DFT results

formula; symmetry; system; functional; remark; result
γ′-TiCo₃; -; under biaxial strain of +1.5% in the (001) plane; SOGGA; -; wavenumber of the lowest-lying optical phonon at the Brillouin zone centre (negative if imaginary) 186.8 1/cm
CsKH2I4; I422; at 1.5 GPa; DFT-HSE06; -; wavenumber of the lowest-lying optical phonon at the Brillouin zone centre (negative if imaginary) 17.03 1/cm
ZnVF₆; P312; -; MACE-MPA-0 (machine-learned potential); -; wavenumber of the lowest-lying optical phonon at the Brillouin zone centre (negative if imaginary) 115.5 1/cm
ZnBiO₂I; I4mm; -; DFT-PBEsol; -; "wavenumber of the lowest-lying optical phonon at the Brillouin zone centre (negative if imaginary) 48.77 1/cm; mean electronic dielectric constant ε_∞ 6.893; static refractive index n(0) averaged over directions 2.625; optical anisotropy Δn (n_e − n_o) -0.344"
Ta₅Pd; Cmmm; -; DFT-r2SCAN; -; wavenumber of the lowest-lying optical phonon at the Brillouin zone centre (negative if imaginary) 92.89 1/cm
Be₂Mg₂SeTe₃; P4̄m2; -; DFT-r2SCAN; -; wavenumber of the lowest-lying optical phonon at the Brillouin zone centre (negative if imaginary) 40.57 1/cm
HfAuCuZn; F4̄3m; -; WC; -; wavenumber of the lowest-lying optical phonon at the Brillouin zone centre (negative if imaginary) 128.8 1/cm
KRbO; P4/nmm; -; DFT-r2SCAN; -; wavenumber of the lowest-lying optical phonon at the Brillouin zone centre (negative if imaginary) -44.65 1/cm
Sc2SbBi; P63/mmc; at 4 GPa; DFT (LDA); -; wavenumber of the lowest-lying optical phonon at the Brillouin zone centre (negative if imaginary) 64.98 1/cm
InAl3Sb2As2; Cm; +1.6% biaxial strain in the (010) plane, other dimensions held; DFT-PBEsol; -; wavenumber of the lowest-lying optical phonon at the Brillouin zone centre (negative if imaginary) 39.24 1/cm
MoCo; P4/mmm; under biaxial strain of -1% in the (001) plane; DFT-PBEsol; -; wavenumber of the lowest-lying optical phonon at the Brillouin zone centre (negative if imaginary) 183.0 1/cm
InScGe2O7; C2; on the lattice of YScGe2O7; DFT-PBEsol; -; "wavenumber of the lowest-lying optical phonon at the Brillouin zone centre (negative if imaginary) 61.41 1/cm; mean electronic dielectric constant ε_∞ 4.001; static refractive index n(0) averaged over directions 2.000"
VSnS₂Se₂; P3̄m1; -; rVV10; -; wavenumber of the lowest-lying optical phonon at the Brillouin zone centre (negative if imaginary) 28.41 1/cm
RhPt2Zn; Cmmm; -1.5% biaxial strain in the (001) plane; DFT-r2SCAN; -; wavenumber of the lowest-lying optical phonon at the Brillouin zone centre (negative if imaginary) 70.33 1/cm
Fe₂Co₃Ge; P3̄m1; uniaxially strained by -1% along [0001]; DFT-r2SCAN; -; wavenumber of the lowest-lying optical phonon at the Brillouin zone centre (negative if imaginary) 182.0 1/cm
CsNO₃ (caesium nitrate); R32; -; DFT (LDA); -; wavenumber of the lowest-lying optical phonon at the Brillouin zone centre (negative if imaginary) -77.58 1/cm
HfZrTi₂S₈; P3m1; uniaxially strained by -3% along [112̄0]; rVV10; doubtful: the cells may differ in a second way, such as a distortion that only some of them made, so their differences needn't come from the stated change; wavenumber of the lowest-lying optical phonon at the Brillouin zone centre (negative if imaginary) 19.51 1/cm
Hf₃TiO₈; I4̄2m; -; DFT-HSE06; -; wavenumber of the lowest-lying optical phonon at the Brillouin zone centre (negative if imaginary) 60.02 1/cm
Ca₂Pt₂CoNiP₄; C222; -; DFT-r2SCAN; -; wavenumber of the lowest-lying optical phonon at the Brillouin zone centre (negative if imaginary) 77.01 1/cm
inverse perovskite Sr₃SnO; -; -; N12; -; wavenumber of the lowest-lying optical phonon at the Brillouin zone centre (negative if imaginary) 89.13 1/cm
HgZrPd; P4/nmm; -; SevenNet-l3i5 (machine-learned potential); -; wavenumber of the lowest-lying optical phonon at the Brillouin zone centre (negative if imaginary) 46.73 1/cm
SnPbAuBr₇; P1; -; PET-MAD-S 1.6 (machine-learned potential); -; wavenumber of the lowest-lying optical phonon at the Brillouin zone centre (negative if imaginary) 27.18 1/cm
LaAgPt₂Al₂; Cccm; -; PET-OMAD-S (machine-learned potential); -; wavenumber of the lowest-lying optical phonon at the Brillouin zone centre (negative if imaginary) -34.69 1/cm
La₂Ir₂Cu; Immm; -; PET-OMat-S (machine-learned potential); -; wavenumber of the lowest-lying optical phonon at the Brillouin zone centre (negative if imaginary) 66.99 1/cm